DFT results

Q: What does rVV10 give for a sheet of hexagonal ordered In0.5Ga0.5S0.5Se0.5 [P6_3mc] (thickness 1 layer)?
A: The IP is 5.93 eV.

Task: estimate the LDA result for Si substituting for Ge in Sc4Co7Ge6 [Im-3m] (8.33% Si).
Answer: electronic density of states near the Fermi level (within about 0.4 eV) 0.587 states/eV per atom

Task: estimate the r2SCAN+rVV10 result for a neutral Ta vacancy in hexagonal TaMoTe4 [P-6m2] (periodic cell with 24 atoms).
Answer: electronic density of states near the Fermi level (within about 0.4 eV) 0.261 states/eV per atom

Task: estimate the LDA result for the (11-20) surface of rhombohedral ZnSiPAs [R3m] (3.8 Å thick).
Answer: surface energy per unit area 0.70 J/m^2

Experimentally, ZnS (zincblende, F-43m) has an electron affinity of 3.9 eV.
Task: estimate the PBEsol+D3 result for the (10-10) surface of 4H-ZnS [P63mc] (10.0 Å film).
Answer: CBM depth below vacuum 4.10 eV

Task: estimate the MACE-MPA-0+D3(BJ) (machine-learned potential) result for the (11-20) surface of trigonal ordered Zn0.5Hg0.5S0.5Se0.5 [P3m1] (4.1 Å thick).
Answer: surface energy per unit area 0.36 J/m^2

Task: estimate the PBEsol result for the (001) surface of cubic Li2Pt3B [P4_332] (6.8 Å thick).
Answer: surface energy per unit area 1.68 J/m^2

Q: What does PBE give for a sheet of monoclinic CrNbSe4 [P2/m] (thickness 1 layer)?
A: The electronic density of states near the Fermi level (within about 0.2 eV) is 0.343 states/eV per atom, the degree of spin polarisation around EF is 7.00 % and the maximum spin magnetic moment on a single atom is 2.947 μB.